Computed values

NaGaGeSeS$_{3}$ in P1 by r²SCAN → mass per unit volume 3.217 g/cm^3, mean distance to the closest neighbouring atom 2.326 Å, lattice parameter along the a axis 6.152 Å, b 6.190 Å, lattice parameter c 6.313 Å, average bond length from S to its 2 closest atoms 2.254 Å
TaIn2F8 in C2/m by rev-vdW-DF2 → electronic DOS in a window of about ±0.4 eV centered on the Fermi energy 0.077 states/eV per atom
NiAs-type VS by r²SCAN → mass per unit volume 5.207 g/cm^3, mean distance to the closest neighbouring atom 2.379 Å, lattice parameter along the a axis 3.176 Å, lattice parameter c 6.062 Å, mean V-site bond distance (CN = 6) 2.379 Å [expt.: density 4.89 g/cm³ (hexagonal, theoretical density), a = 3.36, c = 5.81 Å (NiAs type (B8))]
CsRbTlInTe2 in Pm by GAM → hole effective mass (harmonic mean over directions) 1.161 mₑ